Calculated properties

According to AM05, a neutral Al-on-Pd antisite (8-fold site) in Mg3Pd4Al2 (P-3m1) (36-atom cell, from the pure elements) (remark: doubtful: it includes the strain energy of another functional's geometry) has a formation energy of 1.4 eV.
At the N12 level, Rh4Sn3Sb (Pm) shows a density of states within about 0.4 eV of the Fermi level of 0.442 states/eV per atom.
According to DFT (PBEsol), a (10-10)-oriented surface of MnSrCs<sub>2</sub>Br<sub>6</sub> (P-3m1) (20.0 Å film) has a surface energy of 0.1 J/m2.
According to DFT-LDA, a (10-10)-oriented surface of In<sub>5</sub>PtY<sub>3</sub> (P-62m) (6.4 Å film) has a work function of 3.5 eV.
At the optB86b-vdW level, an isolated sheet of GeTe (P3m1) (2 layers) (remark: doubtful) shows an ionization potential of 5.1 eV.
At the HSE06 hybrid DFT level, the (001) surface of BaAg2AlSe4 (I222) (12.0 Å film) shows a work function of 6.0 eV.
According to r2SCAN+rVV10, Zn substituting for Al (site 1 of 4) in NiCu3Al2 (P3m1) (25% Zn) has a spin polarisation near the Fermi level of -14.33 % and a largest spin moment on one atom of 0.406 μB.
At the SevenNet-l3i5 (machine-learned potential) level, Ni<sub>4</sub>CuRh<sub>3</sub> (Cmmm) shows a formation energy of 0.1 eV/atom.
According to OFR2, Y<sub>5</sub>SbBi<sub>4</sub> (I4/m) (remark: doubtful: it includes the strain energy of another functional's geometry) has a formation energy of -1.1 eV/atom.
At the HSE06+D3 level, an isolated sheet of GaRhSe<sub>3</sub> (P2<sub>1</sub>/m) (1 layer) shows a theoretical band gap of 1.7 eV.
At the r2SCAN+D3(BJ) level, germanium incorporated on the phosphorus sublattice (site 1 of 4) in GaIn<sub>6</sub>P<sub>4</sub>As<sub>3</sub> (P1) (1 in 8) shows a theoretical widest gap near the Fermi level of 0.335 eV and a theoretical gap between filled and empty levels of 0.000 eV.
At the optB86b-vdW level, an isolated sheet of PdNa<sub>2</sub>Cl<sub>6</sub> shows an electron affinity of 6.1 eV.
According to r2SCAN meta-GGA, a neutral O interstitial in Sc4As3Se (Pm-3m) (32-atom cell, from the pure elements) has a formation energy of -2.2 eV.
According to HSE06 hybrid DFT, neutral cobalt on the nickel site in Ni<sub>2</sub>CoMo (I4/mmm) (36-atom cell, from the pure elements) (remark: doubtful: it includes the strain energy of another functional's geometry) has a formation energy of 1.0 eV.
At the SOGGA level, a (100)-oriented surface of Al<sub>2</sub>Ag<sub>2</sub>La (I4/mmm) (9.0 Å film) shows a density of states within about 0.2 eV of the Fermi level of 0.735 states/eV per atom.
According to r2SCAN meta-GGA, the (11-20) surface of CsRhSe2 (P-3m1) (11.6 Å film) has an electron affinity of 2.5 eV.